When Al1 Ni2 Ta1 (space group P4/mmm, No. 123) is calculated with mBEEF, the atomic volume is 12.6 A^3/atom.
We ran r2SCAN-L on Al10 Co3 Ni1 Ti2 (space group Amm2, No. 38) (under uniaxial strain of +1.6% in the [010] direction) and found that its electronic density of states near the Fermi level (within about 0.4 eV) is 0.470 states/eV per atom.
When Ca1 N2 O8 Zr1 (space group P-3, No. 147) is calculated with PBEsol (remark: doubtful: two programs disagree under PBEsol), the VRH Poisson's ratio is 0.291, the aggregate shear-wave velocity V$_S$ is 2.802 km s⁻¹ and the θ$_D$ from elastic constants is 419.8 K.
We ran SCAN on F6 Hf1 Li2 (space group P312, No. 149) (remark: doubtful: it includes the strain energy of another functional's geometry) and found that its ΔH$_f$ is -3.71 eV atom⁻¹.
We ran PET-OMat-S (machine-learned potential) on Au1 In1 S2 (space group P4$_2$/m, No. 84) and found that its ΔH$_f$ is -0.40 eV atom⁻¹.
When Cs1 I2 K1 O6 (space group Pm, No. 6) (+1.5% (001) biaxial strain, out-of-plane dimension fixed) is calculated with vdW-DF3-opt2, the theoretical direct band gap is 3.211 eV.
We ran AM05 on Fe3 Ta2 Zr1 (space group P4/mmm, No. 123) (+2.4% equibiaxial strain in (001)) and found that its electronic density of states near the Fermi level (within about 0.2 eV) is 0.819 states/eV per atom, its electron spin polarization in an energy window around E$_F$ is 62.74 %, its maximum site-projected spin moment is 0.862 μ_B, its E(ε) − E(0) is 14.48 meV per atom and its half-trace of the in-plane stress tensor (compression negative) is 6.780 GPa.
We ran r²SCAN on Cr2TaWN4 (space group P3) (remark: doubtful: it includes the strain energy of another functional's geometry) and found that its energy relative to the P3m1 ordering is -47.43 meV per atom.